DFT results

With PBEsol+SOC, we obtain for URh2Ge2 [P4/nmm] (remark: not the ground state; doubtful) an electronic density of states near the Fermi level (within about 0.2 eV) of 1.614 states/eV per atom, a largest local spin magnetic moment μ$_{spin}$ of 1.254 μB and a largest magnitude of the atomic orbital moment μ$_L$ of 2.183 μB.
Calculations on Al4PAs3 [Pmn21] with mTASK yield a computed maximum bandgap in the neighbourhood of the Fermi energy of 2.555 eV and a computed HOMO-LUMO gap of 2.555 eV.
Calculations on Zr2AlFe7Au2 [Pm] (far pair) with mTASK yield an electronic density of states near the Fermi level (within about 0.4 eV) of 0.611 states/eV per atom, a spin polarisation near the Fermi level of -37.93 %, a total spin magnetic moment of the cell of 34.6 μB and a largest local spin magnetic moment μ$_{spin}$ of 2.886 μB.
With HISS, we obtain for Pt$_8$Sb [I4/mmm, no. 139] an electronic density of states near the Fermi level (within about 0.4 eV) of 0.696 states/eV per atom.
With LDA, we obtain for the (001) face of Ag$_5$Pt$_7$ [C2/m, no. 12] (thickness t = 13.7 Å) an electronic density of states near the Fermi level (within about 0.2 eV) of 0.656 states/eV per atom.
Calculations on the Ru$_{\mathrm{Co}}$ defect in CoFe$_3$Mn$_2$ [P3m1, no. 156] (1/6 substitution) with HISS yield an electronic density of states near the Fermi level (within about 0.4 eV) of 0.227 states/eV per atom, a spin polarisation near the Fermi level of -13.89 %, a total spin magnetic moment of the cell of 101.9 μB and a largest local spin magnetic moment μ$_{spin}$ of 3.717 μB.
With PBEsol, we obtain for NiPt$_2$Fe$_3$ [P4/mmm, no. 123] an electronic density of states near the Fermi level (within about 0.2 eV) of 0.696 states/eV per atom, a spin polarisation near the Fermi level of -45.39 % and a largest local spin magnetic moment μ$_{spin}$ of 2.854 μB.
Calculations on a sheet of ErSCl [Pmmn] (1 layer) with HSE06+D3(BJ) yield an ionisation energy of 7.4 eV.
With rVV10, we obtain for a sheet of CdAt2 [R-3m] (1 layer) an ionisation energy of 5.9 eV.
Calculations on the (11$\bar{2}$0) face of RhTaBaO$_6$ [P312, no. 149] (thickness t = 5.3 Å) with r2SCAN yield an electron affinity of 5.3 eV.
Calculations on Ni$_2$Co [Immm, no. 71] with r2SCAN yield an electronic density of states near the Fermi level (within about 0.2 eV) of 0.785 states/eV per atom, an average electron speed at the Fermi level of 3.651 10⁵ m/s, a spin polarisation near the Fermi level of -65.70 % and a largest local spin magnetic moment μ$_{spin}$ of 1.950 μB.
With LDA, we obtain for the (001) surface of RbBeI3 [C2/m] (18.0 Å film) (remark: doubtful: it includes the strain energy of another functional's geometry) an E$_{surf}$ of 0.1 J/m2.
With r2SCAN, we obtain for Ti$_6$ZrHfN$_8$ [Fmmm, no. 69] a formation energy from the elements of -2.0 eV per atom.
Calculations on the (100) surface of In2GaAl2Sb5 [I-4m2] (4.5 Å film) with HSE06 yield a computed bandgap energy of 1.5 eV.
With PBEsol, we obtain for the P$_{\mathrm{S}}$ defect in V$_5$S$_4$ [I4/m, no. 87] (1/12 substitution) an electronic density of states near the Fermi level (within about 0.4 eV) of 0.608 states/eV per atom.
With r2SCAN+D3(BJ), we obtain for a neutral S vacancy in Mg2Zn3SSe4 [R3m] (40-atom cell, from the pure elements) a defect formation enthalpy ΔH$_f$ of 4.1 eV.
With PBEsol, we obtain for AuSrP [Immm, no. 71] a lowest zone-center optical phonon frequency (negative if imaginary) of 54.43 1/cm.
With r2SCAN, we obtain for the (110) surface of Fe2Ir [C2/m] (5.3 Å film) an electronic density of states near the Fermi level (within about 0.2 eV) of 0.710 states/eV per atom, a spin polarisation near the Fermi level of -44.98 % and a largest local spin magnetic moment μ$_{spin}$ of 3.285 μB.
Calculations on YSc2AlN4 [Cmmm] with r2SCAN yield a lattice parameter a of 6.333 Å, a lattice parameter b of 9.070 Å and a lattice parameter c of 3.180 Å.
With PBE0, we obtain for Ge$_4$Sn$_4$Se$_3$STe$_4$ [Pm, no. 6] (remark: doubtful) a computed bandgap energy of 1.0 eV.
With PBEsol, we obtain for a slab cut parallel to the (010) plane of calcium zirconate (film thickness ~10 Å, plane indexed on the ordered lattice, Zn replacing the outermost Ca atoms) an ionisation energy of 6.1 eV.
Calculations on a slab cut parallel to the (10$\bar{1}$0) plane of AlMn$_2$O$_6$ (film thickness ~8 Å, plane indexed on the ordered lattice, Cr replacing the outermost Mn atoms) with PBEsol yield a total magnetic moment per atom of 0.2 μB per atom.
With r2SCAN+D3(BJ), we obtain for the Sn$_{\mathrm{In}}$ defect in Ga$_3$InZn$_4$Ca$_2$ [P$\bar{4}$m2, no. 115] (1/4 substitution) an electronic density of states near the Fermi level (within about 0.4 eV) of 0.300 states/eV per atom.
With HSE12s, we obtain for a slab cut parallel to the (001) plane of Cd$_4$MgO$_5$ (ca. 9 Å thick) (remark: doubtful: this k-mesh is coarse for a metal) an electron affinity of 3.7 eV.
Calculations on Cd$_3$LiCsO$_4$ [Cm, no. 8] with PBEsol yield a hole eff. mass (directional harmonic avg.) of 0.791 mₑ, a G$_{Hill}$ of 26.60 GPa, a VRH Young's modulus of 71.27 GPa, a Poisson's ratio (Hill) of 0.340 and a polycrystalline P-wave velocity of 4.154 km/s.
Calculations on the Ag$_{\mathrm{Cu}}$ defect in CuRu$_3$Ta$_2$Ti$_2$ [R3m, no. 160] (1/4 substitution) with BEEF-vdW yield an electronic density of states near the Fermi level (within about 0.4 eV) of 0.806 states/eV per atom.
With PBEsol, we obtain for the (110) face of Ag$_2$TiHf [P4mm, no. 99] (thickness t = 7.1 Å) an E$_{vac}$ − E$_F$ of 4.3 eV.
With MACE-MPA-0 (machine-learned potential), we obtain for VSiO$_3$ [C2/c, no. 15] (remark: not the ground state) an atomic volume of 11 Å^3/atom.
With HSE06, we obtain for V$_2$TaHfGe$_2$ [P4mm, no. 99] an electronic density of states near the Fermi level (within about 0.4 eV) of 0.307 states/eV per atom.
With r2SCAN, we obtain for a neutral V-on-Mn antisite in V2MoMn [P4/mmm] (32-atom cell, from the pure elements) a defect formation enthalpy ΔH$_f$ of -0.1 eV.
With SOGGA, we obtain for In$_5$Zn$_2$Zr$_4$ [P2/m, no. 10] (remark: doubtful: it includes the strain energy of another functional's geometry) a formation energy from the elements of -0.4 eV per atom.
Calculations on a slab cut parallel to the (110) plane of GaPtCoMn (about 8 Å thick, with iron in place of the outermost cobalt) with HSE06 yield an E$_{vac}$ − E$_F$ of 4.5 eV.